Calculated properties

According to r²SCAN, the W–C complex (WHf–CO) in m-hafnium oxide (charge +2, on the O site with 3 Hf at 2.04 to 2.14 Å, atom: O with 1 C at 1.48 Å, 1 W at 2.14 Å and 2 Hf at 2.23 to 2.24 Å, 1.5 Å from the defect) has a Bader charge of O (ground state) of -1.15 e and a change in the Bader charge of O (from the perfect crystal) of 0.14 e.